| compound | symmetry | case | theory | remark | result |
|---|---|---|---|---|---|
| ordered AlP0.4As0.6 | R3m, No. 160 | neutral P vacancy defect (VP) (site 2 of 2), relative to the pure elements, supercell of 40 atoms | DFT (PBE) | doubtful: it includes the strain energy of another functional's geometry | formation enthalpy 3.87 eV |
| InAlO3 | R3m, No. 160 | (11-20)-oriented surface, slab thickness = 9.7 Å | r2SCAN meta-GGA | - | calculated bandgap 1.87 eV |
| Nb2CN | R-3m, No. 166 | Sb substituting for Nb (SbNb), substitution level 1/14 | DFT-LDA | - | lattice parameter a 3.127 Å; c 15.37 Å; ⟨d_NN⟩ (dopant site, 6-fold coordination) 2.231 Å; ΔV/V (per-atom volumes) 1.761 % |
| wurtzite lithium chloride | - | (11-20)-oriented surface, slab thickness = 7.9 Å | vdW-DF-cx | - | electron affinity (EA) 1.54 eV |